Simulation summary

reaction of SiF2(OH)2 with H2O to form SiF(OH)3 and HF in the gas phase
functional: r2SCAN-D4//ωB97X-D3(BJ)
ΔH_rxn at 298 K: 39.9 kJ/mol

zinc-blende gallium arsenide (F-43m), Ga on the As site complexed with S substituting for As, charge 0, spin 1/2, about C1 symmetry, nucleus: As with 4 Ga at 2.45 to 2.49 Å, 3.94 Å from the atom with the most spin
functional: HSE06
remark: sensitive to the k-mesh; the isotropic part lacks core polarization; in a test radical the isotropic part was over 25% off the all-electron value
⁷⁵As isotropic hyperfine coupling constant a_iso: 61.4 MHz
axial component T of the As-75 hyperfine tensor (A∥ = a_iso + 2T): 23.4 MHz

SiC (P63mc), interstitial Cu at the stacking fault (4,1) on (0001), 4H polytype, Zhdanov numbers counted towards the Si face, charge +1
functional: HSE06 on r2SCAN geometries (VASP)
remark: not checked against measurements; uncertain by about 0.005 eV from the potential step across the fault
segregation energy at the lowest site near the fault centre, negative if bound, from the lower-energy side of the polar fault: 0.008 eV

Ga-Zn-O in the amorphous phase (Ga:Zn at. ratio 5:1), Ga atom (bonded to 4 O; 3.85 Å from the defect) at an O vacancy (charge +2; the missing O was bonded to 2 Ga and 1 Zn; nearest metals Ga at 2.1 Å, Ga at 2.5 Å, Zn at 2.6 Å, Ga at 2.9 Å and Ga at 3.3 Å)
functional: r2SCAN
remark: not checked against measurements; a learned potential made the glass; includes a lasting rearrangement of the glass; without the cell's charged background, about 0.2 eV higher per unit of positive charge; with the core hole its sign may differ
Ga 1s BE shift (initial state only) vs. mean Ga BE of the defect-free film: 0.21 eV
Ga 1s BE shift (initial state only, same atom, defective minus pristine): 0.04 eV

MgAl2O4 spinel (Fd-3m), interstitial Ta
functional: DD-RSH-CAM
remark: a lower state may be missing; a charge may not be stable; this method missed its lab check
minimum stable charge q_min: -3 e

reaction Ir(Me-amd)(CO)2* → Ir(CO)2* + Me-amd* on Ir(111) precovered with 7.4 Si per nm², 1.61 nm² cell, Me-amd: N,N'-dimethylacetamidinate
functional: harmonic transition-state theory on r2SCAN+rVV10//rev-vdW-DF2
remark: the same calculation in rev-vdW-DF2 missed its lab check on clean surfaces' barriers; the surface itself rearranges; the barrier may be far too high, as the path may not begin at the reactant's lowest pose; the path may rise further; only an estimate, as no saddle converged; may be too fast, as any rise to the separated fragments isn't counted
log10 k_fwd (s⁻¹) at 200 °C: -2.7
log10 k_fwd (s⁻¹) at 300 °C: 0.2
log10 k_fwd (s⁻¹) at 400 °C: 2.2

single Co adatom on the Co_0.75Bi_0.25 surface alloy on Co(0001) (alloyed in the top layer only)
functional: transition-state theory on RPBE
remark: not checked against measurements; the adatom is metastable, as it's lower once it enters or rearranges the surface; the added element's arrangement is assumed; the prefactor is assumed, and may be tenfold off
exchange frequency per pathway with a surface atom at 25 °C: 320 s⁻¹
exchange frequency per pathway with a surface atom at 100 °C: 31000 s⁻¹
exchange frequency per pathway with a surface atom at 250 °C: 5.7e+06 s⁻¹
exchange frequency per pathway with a surface atom at 400 °C: 1e+08 s⁻¹

monoclinic HfO2 (P21/c), Nb on Hf's site next to Si on Hf's site, in its lowest form at each charge
functional: DD-r2SCAN
remark: not checked against measurements
defect relaxation volume for q = 0: -0.1 Å^3

SiO2 (amorphous, OH coverage 4.1 nm⁻²), reaction O-H* + O-Sn(OMe)3* → (O)2Sn(OMe)2* + MeOH (later ligand exchange; following O-H* + Sn(OMe)4 → O-Sn(OMe)3* + MeOH; the grafted Sn is bonded to one O and one OH of the surface), 1.45 nm² supercell
functional: transition-state theory on HSE06-D3(BJ)//r2SCAN+rVV10
remark: r2SCAN+rVV10 missed its lab check on barriers; one patch of a glass that a learned potential made; the products lie above the transition state
lg(k/s⁻¹) for passage through the transition state at 100 °C: 5.7
lg(k/s⁻¹) for passage through the transition state at 200 °C: 7.2
lg(k/s⁻¹) for passage through the transition state at 300 °C: 8.1
lg(k/s⁻¹) for passage through the transition state at 400 °C: 8.8

MoSi2 (I4/mmm), O migration by the interstitial mechanism, in the slowest direction, along [001]
functional: r2SCAN + harmonic transition-state theory
remark: not checked against measurements
log10 of the diffusion coefficient in m²/s at 100 °C: -18.2
log10 of the diffusion coefficient in m²/s at 400 °C: -12.8
log10 of the diffusion coefficient in m²/s at 800 °C: -10.4
activation energy for diffusion from the Arrhenius slope at 400 °C: 0.89 eV
log10 of the diffusion pre-exponential factor D0 (m²/s) at 400 °C: -6.2

gas-phase reaction CoCp(C4H6) → CoCp + butadiene, C4H6: butadiene
functional: a collision-limit estimate on CCSD(T)//PBE0-D3(BJ)
remark: not checked against measurements; a large T1 diagnostic; the program warned about an electronic state
log10(k∞,max/s⁻¹) at 200 °C: -13.7
log10(k∞,max/s⁻¹) at 300 °C: -7.8
log10(k∞,max/s⁻¹) at 400 °C: -3.6

elementary step MoF5* → MoF4* + F* on the F-precovered (14.8 per nm²) Si-terminated Mo3Si(110) surface, surface cell area 1.35 nm²
functional: rev-vdW-DF2
remark: this method missed its lab check on clean surfaces' barriers; the layer has a lower arrangement that the search missed; the surface itself rearranges; the layer rearranges into a higher form than its reference, and a lower one may exist; may include a further rebuilding of the surface; only an estimate, as no saddle converged; it binds differently on the clean surface
ΔETS relative to the clean surface (gas-phase reference for both): 3.58 eV

AlN(0001) surface with three F atoms per four surface Al atoms, C atom (bonded to 3 H and C; C-C 1.47 Å) of intact adsorbed acetylacetone (enol), surface coverage 1.00 nm⁻²
functional: HSE06 ΔSCF on r2SCAN+rVV10 geometries
remark: not checked against measurements; the slab has an unscreened polarization field; a bond of the surface opens
C 1s BE shift from Hacac vapor (reference atom: C bonded to 3 H and C, heavy-neighbor distance 1.50 Å): -0.28 eV

the reactant complex of the gas-phase abstraction NbI5 + SiCl3 → NbI4 + SiCl3I, doublet
functional: PW6B95-D3(BJ)//ωB97X-D3(BJ)
remark: not checked against measurements
H_rel (298 K, separated reactants as zero): -28.7 kJ/mol

Ni2Al3(10-11) surface reaction of H2O* with O* to yield 2 OH* (terminating layer Al)
functional: harmonic transition-state theory on optB88-vdW//rev-vdW-DF2
remark: the same calculation in rev-vdW-DF2 missed its lab check on barriers
log₁₀(k1/s⁻¹), forward step, per site with θ = 1 for each adsorbed reactant, T = 200 °C: 10.7
log₁₀(k1/s⁻¹), forward step, per site with θ = 1 for each adsorbed reactant, T = 300 °C: 10.9
log₁₀(k1/s⁻¹), forward step, per site with θ = 1 for each adsorbed reactant, T = 400 °C: 11.0
log10(k_rev/s⁻¹) at 300 °C, per site at unit coverages: 4.7

Sc at the Σ5 (001) twist grain boundary in fcc Cu, one solute atom per 0.64 nm²
functional: r2SCAN
remark: this method missed its lab check; may depend strongly on the coverage
lowest segregation energy, referenced to a substitutional site in bulk Cu (negative values favour segregation): -0.70 eV